r2SCAN+D3(BJ) gives In4Se3S (P3m1) (+6.75% shear strain between [11-20] and [0001]) an avg. NN distance rNN of 2.612 Å, a shortest bond length from S to its first coordination sphere of 2.548 Å and a distance from sulfur to the furthest atom in its first coordination sphere of 2.550 Å.